* Ti5Co3 (P4/mmm, tetragonal): r2SCAN mean Bader charge on titanium atoms 0.90 e, mean Bader charge on cobalt atoms -1.40 e
* ZrTiSbP (P-6m2, hexagonal): r2SCAN imaginary part of the dielectric constant due to interband transitions at 3 eV 19, imaginary part of the dielectric constant due to interband transitions at 5 eV 8.9